Computed values

formula & space group & method & modulus of rigidity (G) [GPa] & Young's modulus [GPa] \\
\hline
Ca3SnTe4 & Pm-3m & r2SCAN meta-GGA & 26 & 64 \\